Simulation summary

According to DFT (r2SCAN), Ba4SrAg (space group C2/c) has a computed VBM–CBM gap of 0.00 eV.